AM05 predicts that the neutral As self-interstitial in Sc5As3 (P63/mcm, No. 193) (32-atom supercell) has a density of states within about 0.4 eV of the Fermi level of 0.755 states/eV per atom.
mBEEF gives Ta incorporated on the Sc sublattice (14-fold site) in Sc4Pt2NiZn (R-3m, No. 166) (on 1 of 16 sublattice sites) a density of states within about 0.4 eV of the Fermi level of 0.634 states/eV per atom.
DFT (PBEsol) predicts that V3InC2 (P63/mmc, No. 194) has a density of states within about 0.4 eV of the Fermi level of 0.626 states/eV per atom.
HSE12 gives Ga incorporated on the Sb sublattice in Hf2GeSb (R3m, No. 160) (on 1 of 13 sublattice sites) a density of states within about 0.4 eV of the Fermi level of 0.385 states/eV per atom.
vdW-DF3-opt2 gives Ag2CuAl (C2/m) a density of states within about 0.4 eV of the Fermi level of 0.311 states/eV per atom.
DFT (r2SCAN) gives the HfPo(11-20) surface (P63/mmc, No. 194) (d_slab = 9.3 Å) a density of states within about 0.4 eV of the Fermi level of 0.559 states/eV per atom.
optPBE-vdW predicts that Zn incorporated on the Cu sublattice (next to 8 Al, 1 Cu and 5 Ir) in Ir2Ni3Cu3Al8 (P4mm, No. 99) (on 1 of 6 sublattice sites) has a density of states within about 0.4 eV of the Fermi level of 0.334 states/eV per atom.
HSE03+SOC predicts that Ta3Nb3B8 (P-1, No. 2) has a density of states within about 0.4 eV of the Fermi level of 0.254 states/eV per atom.
DFT (PBEsol) predicts that Ba2Cu2PSb (Amm2, No. 38) has a density of states within about 0.4 eV of the Fermi level of 0.298 states/eV per atom.
DFT-LDA predicts that Si incorporated on the Ga sublattice in Ti6Ga2N (P4/mmm, No. 123) (on 1 of 8 sublattice sites) has a density of states within about 0.4 eV of the Fermi level of 1.056 states/eV per atom.
r²SCAN+D3(BJ)-ATM predicts that Mg incorporated on the Sc sublattice in Ba3Sc2ZrO9 (P-3m1, No. 164) (doped with 16.7% magnesium) has a density of states within about 0.4 eV of the Fermi level of 0.869 states/eV per atom.
optB88-vdW predicts that Hf3Ti2NbCoSb2 (Amm2, No. 38) has a density of states within about 0.4 eV of the Fermi level of 0.809 states/eV per atom and an energy of mixing from Hf3Ti3CoSb2 and Hf3Nb3CoSb2 in the P-62m structure of -5.228 meV/atom.